r2SCAN meta-GGA gives TaVPt14 [P4/mmm] a largest spin moment within a sphere of 1.35 μB.

r2SCAN meta-GGA predicts that ordered VW0.75Mo0.25 [Pmmm] has a mean interband ε2 from 800 to 2500 nm of 28.

r2SCAN meta-GGA gives Sc4SnAsSe2 [P2/m] an elastic constant (C46) of 15.6 GPa.

r2SCAN+rVV10 predicts that TlPaS3 [R-3] has an electron mass (in the ab plane) of 8.2 m_e and an electron mass (along c) of 7.3 m_e.

r2SCAN meta-GGA gives Sc3Fe2Ge7 [Cmmm] a plasma frequency of 2.58 eV, a rms Fermi velocity of 2.97 ×10⁵ m/s, a resistivity times mean free path of 23.9 ×10⁻¹⁶ Ω m², a lowest plasma frequency of 1.86 eV, a highest plasma frequency of 3.07 eV and a resistivity times mean free path along best axis of 17.9 ×10⁻¹⁶ Ω m².

r2SCAN+U gives K2MgMnF6 [Fm-3m] a volume of 13.6 Å³ per atom.

r2SCAN meta-GGA predicts that Sc4RuBi [C2/c] has a mean Bader basin volume (Sc) of 15.8 Å³, a mean Bader basin volume (Ru) of 33.3 Å³ and a mean Bader basin volume (Bi) of 45.5 Å³.

r2SCAN+rVV10 shifted to the HSE06 gap predicts that Rb2MgThTe4 [P2/m] has a refractive index at 589 nm (perpendicular to the ab plane) of 2.60, a refractive index at 589 nm (along a) of 2.91 and a refractive index at 589 nm (along b) of 2.92.

r2SCAN+rVV10 predicts that HgMnSe2 [R-3m] has a sunlight absorbed by an opaque piece of 53 %, a daylight through a 10 nm film of 32 %, a width of hyperbolic range of 0.00 eV and a mean interband ε2 from 800 to 2500 nm of 21.

r2SCAN shifted to the HSE06 gap predicts that CsCu2F7 [C2/c] has an onset of direct absorption at 1 per μm of 3.41 eV, a calculated onset above band gap of 0.07 eV, an onset of direct absorption at 10 per μm of 3.48 eV, a direct absorption at 589 nm of 0.00 per μm and an efficiency of an ideal solar cell 0.5 μm thick by direct absorption of 1.7 %.

r2SCAN meta-GGA gives FeN (iron mononitride) [Pmmn] an energy above hull of 96 meV/atom, a cohesive energy of 4.78 eV/atom and a density of 4.94 g/cm³.

r2SCAN+U gives Sr2FeF7 [P21/c] a nearest neighbours (Fe–F) of 1.96 Å and a nearest neighbours (Sr–F) of 2.42 Å.

r2SCAN meta-GGA gives Sc2RuBi [P4/mmm] a field gradient Vzz (Sc) of 0.75 ×10²¹ V/m², a field gradient's asymmetry (Sc) of 0.00, a quadrupole coupling size (Sc) of 3.99 MHz, a highest NQR line (Sc) of 0.854 MHz, a field gradient Vzz (Ru) of 8.47 ×10²¹ V/m² and a field gradient's asymmetry (Ru) of 0.00.

HSE06 hybrid DFT predicts that Sr2PtScO6 [C2/m] has a calculated gap of one spin of 3.68 eV.

r2SCAN+rVV10 gives C8H10CoN4O6S2 [P-1] a hole mass (at 11° from c) of 3.6 m_e, a hole mass (at 26° from a) of 12 m_e and a hole mass (at 15° from the normal to the ac plane) of 14 m_e.

r2SCAN+rVV10 shifted to the HSE06 gap predicts that NaTlRuBr6 [C2] has a refractive index at long wavelengths of 2.43, an electronic permittivity of 5.89, a refractive index at 589 nm of 2.54, a birefringence at long wavelengths of 0.119, a birefringence at 589 nm of 0.686 and an onset of direct absorption at 1 per μm of 1.26 eV.

r2SCAN meta-GGA predicts that CuAg2In4 [C2/m] has an interband ε2 (0.5 eV) of 106, an interband ε2 (0.75 eV) of 72, an interband ε2 (1 eV) of 50, an interband ε2 (1.25 eV) of 38, an interband ε2 (1.5 eV) of 32 and an interband ε2 (2 eV) of 18.

r2SCAN meta-GGA predicts that NiPdAuIn [Pmmm] has a quadrupole coupling size (Pd) of 112 MHz, a highest NQR line (Pd) of 33.5 MHz, a field gradient Vzz (In) of -1.83 ×10²¹ V/m², a field gradient's asymmetry (In) of 0.86, a quadrupole coupling size (In) of 34.2 MHz and a highest NQR line (In) of 5.35 MHz.

r2SCAN meta-GGA predicts that Sc4MgPdAl2 [R-3m] has a formation energy of -0.49 eV per atom.

r2SCAN meta-GGA predicts that Y4InN2S [P-6m2] has a wavelength (dip in reflectance) of 570 nm and a reflectance (dip in reflectance) of 37 %.

r2SCAN meta-GGA predicts that PdCrPaO6 [P-31c] has a distance to the next valence band of its spin of 0.00 eV.

r2SCAN meta-GGA gives K2Pu3O8(TeO3)2 [P-1] a hole mass (along a) of 1.6 m_e.

r2SCAN meta-GGA gives Y3RhPt2Sn3 [P-62m] (remark: metallic, and in good metals electrons carry most of the heat) a bulk over shear modulus of 2.66, a longitudinal sound speed of 4.28 km/s, a transverse sound speed of 2.14 km/s, a mean sound speed of 2.41 km/s, a Debye temperature of 258 K and a minimum lattice thermal conductivity of 0.62 W/(m K).

r2SCAN+rVV10 predicts that Rb2GdTmS4 [P-3m1] has an electron density of states mass of 1.2 m_e, an effective density of conduction states at 300 K of 3.3e+19 per cm³, a distance to the next conduction band of its spin of 0.03 eV, a hole mass of 1.1 m_e, a hole density of states mass of 3.4 m_e and an effective density of valence states at 300 K of 1.6e+20 per cm³.

r2SCAN shifted to the HSE06 gap predicts that PrDyO2(OH)2 [Pm] has a refractive index at long wavelengths of 1.85, an electronic permittivity of 3.43, a refractive index at 589 nm of 1.88, a birefringence at long wavelengths of 0.045, a birefringence at 589 nm of 0.047 and a Abbe number of 47.

r2SCAN meta-GGA predicts that Na3Rh3SnO8 [R-3m] has a hole mass (in the ab plane) of 2.4 m_e and a hole mass (along c) of 6.8 m_e.

r2SCAN meta-GGA predicts that Ba3Ir2O7 [I4/mmm] has a log moment slope with log volume of 1.79 and a hydrostatic bulk modulus of 140 GPa.

r2SCAN meta-GGA predicts that RbBeScS3 [Cmcm] has a hole mass (along a) of 0.28 m_e, a hole mass (along c) of 2.1 m_e and a hole mass (along b) of 9.8 m_e.

r2SCAN+rVV10 predicts that BiNi2Te3 [R-3m] has a states at Fermi level with spin-orbit coupling of 0.40 per eV per atom.

r2SCAN meta-GGA predicts that Ti2BiSe [P2_1/c] has a mean Bader charge (Ti) of 1.23 e, a mean Bader charge (Bi) of -1.08 e and a mean Bader charge (Se) of -1.38 e.

r2SCAN meta-GGA gives ScAu5Zn6 [Immm] an electrons per atom (filled shells, Sc 3d) of 2.2, a band centre from the Fermi level (filled shells, Sc 3d) of -2.40 eV, an electrons per atom (filled shells, Au 5d) of 9.7, a band centre from the Fermi level (filled shells, Au 5d) of -5.29 eV, an electrons per atom (filled shells, Zn 3d) of 10 and a band centre from the Fermi level (filled shells, Zn 3d) of -7.90 eV.

r2SCAN meta-GGA gives CaYSc2S4 [P2/m] a unscreened plasma energy of free electrons of 4.78 eV, a least unscreened plasma energy over polarisations of 4.59 eV, a lowest plasmon of 2.54 eV, a width of clear window above plasmon of 0.00 eV, a plasmonic quality −ε1/ε2 at 633 nm of 1.8 and a sunlight absorbed by an opaque piece of 36 %.